Simulation summary

Crystal & Case & Theory & Remark & Result \\
\hline
acac_ad + NH3_ad → Hacac_ad + NH2_ad on the (321) surface of Mo & Hacac: acetylacetone (enol), acac: acetylacetonate & harmonic transition-state theory on RPBE//rev-vdW-DF2 & - & log10 of the forward rate constant in s⁻¹ (200 °C, per site at unit coverages) 1.5; log10 of the forward rate constant in s⁻¹ (300 °C, per site at unit coverages) 3.3; log10 of the forward rate constant in s⁻¹ (400 °C, per site at unit coverages) 4.5; log10 of the backward rate constant in s⁻¹ (300 °C, per site at unit coverages) 1.9 \\
removal of one hydrogen atom from an isolated HCS molecule to leave CS & - & r2SCAN-D4//ωB97X-D3(BJ) & not checked against measurements & bond dissociation energy at 0 K 2.41 eV \\